First-principles data

Task: estimate the LAK ΔSCF on r²SCAN geometries result for an O atom (of a hydroxyl; neighbours In at 2.26 Å (which has 6 O), Zn at 2.34 Å (5 O), Zn at 2.42 Å (5 O), In at 2.64 Å (6 O); H at 0.968 Å; 0.97 Å from the defect) at interstitial H (charge -1; as a hydroxyl; nearest metals In at 2.5 Å, Zn at 2.6 Å, In at 2.7 Å, In at 2.7 Å and Zn at 2.8 Å) in a-InGaZnO (In:Ga:Zn = 1:2:1) (remark: a learned potential made the glass; it may ionize in a larger cell; metals trap two of the electrons, and in HSE06 such forms are almost never as stable as charge +1; includes a lasting rearrangement of the glass; without the cell's charged background, about 0.2 eV higher per unit of positive charge).
Answer: O 1s XPS binding energy shift vs. the mean over O atoms in the defect-free film 0.11 eV

Q: What does PBEsol ΔSCF on r²SCAN+rVV10 geometries give for an O atom (in C4H10AlO4; bonded to C and Al; accepting 2 H bonds from O) of the adsorbed product of the step O-AlMe(OiPr)* + O3 → O-AlMe(OCMe2-OOOH)* (earlier: AlMe2(OiPr) monomer binds at O-H and loses Me as CH4) on hydroxylated α-Al2O3(0001), with 15.3 bridging OH per nm² (coverage 0.73 per nm²) (remark: not checked against measurements; the product may have lower forms)?
A: The O 1s binding energy shift relative to O bonded to C and Al in gas-phase AlMe2(OiPr) is -1.49 eV.